r²SCAN, at 300 K with vibrations gives Nd4Zn12PbSnGe4 (space group Pmm2) a volume at 300 K with vibrations by r2SCAN of 19.95 Å³ per atom.

r2SCAN meta-GGA predicts that Ca3N8Ta4 (space group R-3m, No. 166) has a width of the clear window above the lowest plasmon of 0.82 eV, a width of the hyperbolic range of photon energy of 0.09 eV, a chroma C* of 15, a lightness L* of 54, a redness a* of -4 and a yellowness b* of -14.

DFT-LDA gives Ba2O6PaSc (space group C2/m, No. 12) a formation energy of -3.70 eV per atom.

r2SCAN meta-GGA gives an O13Pb4Sn2Ta2(013) slab (space group Imm2, No. 44) a surface energy of 1.04 J/m².

r2SCAN meta-GGA predicts that a BTaW2(116) slab (space group I4_1/amd, No. 141) has a surface energy of 3.64 J/m².

r²SCAN+U gives BaCr2O6V (space group C2/m, No. 12) a volume of 13.9 Å³ per atom.

r²SCAN, for the best-conducting or the mean polarisation predicts that LiO2Ti (space group I4_1/amd, No. 141) (remark: above a zero of ε1 at 0.37 eV that is too damped to count) has an energy of the lowest plasmon for the best-conducting or the mean polarisation of 2.40 eV.

HSE06 hybrid DFT gives Mg3HgTe4 (space group P-43m) a theoretical least direct gap of 1.99 eV.